Computed values

Calculations on the band of the O-H stretch of weakly hydrogen-bonded OH bonded to Si (the lower in wavenumber of 2 such; 2 modes per cell) at the reacting site after the step O-SiMe3* + AlCl3 → O-AlCl2* + SiMe3Cl (earlier: SiMe3(NMe2) binds at O-H and loses NMe2 as HNMe2) on α-cristobalite SiO<sub>2</sub>(101) with a single-silanol density of 4.9 nm⁻² (computational cell 1.6 nm² in area) with rev-vdW-DF2 (remark: not checked against measurements; the product may have lower forms) yield a surface-normal component of the infrared intensity per cell of 160 km/mol. Calculations on the band of the skeletal bend at C bonded to three C, Pt and Ru (mixed with the rock of CH2 bonded to C and Ru; Pt-C stretch of CH3 bonded to Pt; the 2nd highest in wavenumber of 4 such; one mode per cell) at the reacting site after the step Pt(MeCp)Me3 → C9H15Pt* + H* (Pt(MeCp)Me3 dissociates at a C-H bond of the ring's methyl) on Ru(0001) surface with a (2×2) overlayer of O in hcp hollows at 0.25 ML coverage (computational cell 1.0 nm² in area) with r2SCAN+rVV10 (remark: not checked against measurements; the product may have lower forms) yield a surface-normal component of the infrared intensity per cell of 21 km/mol. With PBEsol, we obtain for the band of the bend of OH bonded to Hf and Mo (the higher in wavenumber of 2 such; one mode per cell) at the reacting site after the step O-MoF5* + H2O → O-MoF4(OH)* + HF (earlier: MoF6 binds at O-H and loses F as HF) on hydroxylated monoclinic HfO2(-111), with 2.3 terminal OH and 2.3 bridging OH per nm² (1.3 nm² cell) (remark: not checked against measurements; other bonds also changed, which the equation doesn't show; the product may have lower forms; rough, from few k-points) an IR band intensity per simulation cell (sum over both field directions parallel to the surface) of 81 km/mol. With r2SCAN+rVV10, we obtain for the band of the rock of CH3 bonded to C (mixed with the rock of CH2 bonded to two C; rock of CH2 bonded to C and Si; one mode per cell) at the reacting site after the step Si-H* + Si(nPr)(OMe)3 → Si-Si(nPr)(OMe)2* + MeOH on 2×1-reconstructed (100) face of silicon with one hydrogen atom chemisorbed on every dimer atom (computational cell 1.2 nm² in area) (remark: not checked against measurements; the product may have lower forms) a surface-normal component of the infrared intensity per cell of 12 km/mol. Calculations on the band of the rock of NH2 bonded to Si (one mode per cell) at the reacting site after the step N-H* + SiMe3Cl → N-SiMe3* + HCl on β-Si<sub>3</sub>N<sub>4</sub>(0001) covered with NH<sub>2</sub> (6.0 nm⁻²) and NH (6.0 nm⁻²) (computational cell 1.5 nm² in area) with PBEsol (remark: not checked against measurements; the product may have lower forms; rough, from few k-points) yield an IR band intensity per simulation cell (sum over both field directions parallel to the surface) of 140 km/mol. With r2SCAN+rVV10, we obtain for the band of the twist of CH2 bonded to C and Ir (mixed with the bend of CH bonded to two C and Pt; one mode per cell) at the reacting site after the step Pt(MeCp)Me3 → C9H15Pt* + H* (Pt(MeCp)Me3 dissociates at a C-H bond of the ring's methyl) on Ir(111) with 0.25 ML of O in fcc hollows, (2×2) (computational cell 1.0 nm² in area) (remark: not checked against measurements; the product may have lower forms) a surface-normal component of the infrared intensity per cell of 1.0 km/mol. With PBEsol, we obtain for the band of the skeletal bend at CH bonded to two C (mixed with the C-C stretch of CH bonded to two C; skeletal bend at C bonded to two C and Si; the 2nd highest in wavenumber of 4 such; one mode per cell) at the reacting site after the step O-H* + SiPh(OMe)3 → O-SiPh(OMe)2* + MeOH on hydroxylated α-Al<sub>2</sub>O<sub>3</sub>(0001) surface with 15.3 bridging OH groups per nm² (computational cell 1.4 nm² in area) (remark: not checked against measurements; the product may have lower forms; rough, from few k-points) an IR band intensity per simulation cell (sum over both field directions parallel to the surface) of 6.4 km/mol. Calculations on the band of the rock of SiH2 bonded to two O (mixed with the skeletal bend at SiH2 bonded to two O; one mode per cell) at the reacting site after the step O-SiH3* + H2O → O-SiH2(OH)* + H2 (earlier: SiH3(NiPr2) binds at O-H and loses NiPr2 as HNiPr2) on amorphous InGaZnO<sub>4</sub> with 6.9 OH/nm² (computational cell 1.2 nm² in area) with PBEsol (remark: not checked against measurements; one small patch, and a learned potential made the glass; the product may have lower forms) yield a surface-normal component of the infrared intensity per cell of 33 km/mol. Calculations on the band of the symmetric Mo-O stretch of OH bonded to three Mo (one mode per cell) at the reacting site before the step OH* → O* + H* (earlier: OH is adsorbed alone) on bare molybdenum (110) substrate (computational cell 1.1 nm² in area) with rev-vdW-DF2 (remark: not checked against measurements) yield a surface-normal component of the infrared intensity per cell of 0.4 km/mol. Calculations on the band of the Ge-H stretch of GeH bonded to three Ge (one mode per cell) at the reacting site after the step AsH3(g) → AsH2* + H* (at the two atoms of one dimer (bare Ge and bare Ge)) on bare Ge(001)-2×1 (computational cell 2.6 nm² in area) with rev-vdW-DF2 (remark: not checked against measurements; the product may have lower forms) yield a surface-normal component of the infrared intensity per cell of 21 km/mol.